Calculated properties

[rev-vdW-DF2] silicon tetrahydride (C2/c): median ħω of optical transitions = 8.340 eV
[HSE06+BSE] cesium hexafluoroiodate(V) (R-3): median ħω of optical transitions = 9.294 eV
[BLYP] Mg4SSe2Te (Fmm2): median ħω of optical transitions = 5.689 eV
[r²SCAN] CdMg3O4 (Pmm2): median ħω of optical transitions = 8.718 eV